| Formula | Space group | Theory | Energy relative to the NiAs-type phase [meV per atom] |
|---|---|---|---|
| hexagonal VP | P-6m2 | PET-MAD-S 1.6 (machine-learned potential) | 2.00 |
| rock-salt MgSe | Fm-3m | PET-OMat-S (machine-learned potential) | -9.28 |